Calculated properties

P at the Σ3 (111)[1-10] symmetric tilt grain boundary in bcc Mo, interstitial, 5.82 solute atoms per nm² by LAK + Landauer transport (remark: the same calculation in r2SCAN missed its lab check on pure metals' clean boundaries; the solute changed the boundary's structure; may not be converged) → specific resistance added to the clean boundary's 0.471 fΩ m², specific resistance 1.28 fΩ m², mean electron reflection probability 59.8 %, Landauer conductance per area 0.4675 ×10¹⁵ S/m²
Ta at the (21-31) twin boundary in hcp Ru, substituting for Ru, 1.07 solute atoms per nm² by r2SCAN + Landauer transport (remark: this method missed its lab check on pure metals' clean boundaries; may not be converged) → specific resistance added to the clean boundary's 0.034 fΩ m², specific resistance 0.801 fΩ m², mean electron reflection probability 54.9 %, Landauer conductance per area 0.6850 ×10¹⁵ S/m²
F segregated to the Σ11 (113)[1-10] symmetric tilt GB in face-centred cubic Cu, substituted for Cu, areal solute concentration 1.18 atoms/nm² by r2SCAN + Landauer transport (remark: this method missed its lab check on pure metals' clean boundaries; may not be converged) → specific resistance added to the clean boundary's 0.105 fΩ m², specific resistance 0.170 fΩ m², mean electron reflection probability 16.2 %, Landauer conductance per area 0.9504 ×10¹⁵ S/m²
F at the Σ7 (321)[-111] symmetric tilt grain boundary in fcc Rh, substituting for Rh, 3.7 solute atoms per nm² by PBEsol + Landauer transport (remark: the same calculation in r2SCAN missed its lab check on pure metals' clean boundaries; the solute changed the boundary's structure; may not be converged) → specific resistance added to the clean boundary's 0.095 fΩ m², specific resistance 0.602 fΩ m², mean electron reflection probability 58.0 %, Landauer conductance per area 0.9637 ×10¹⁵ S/m²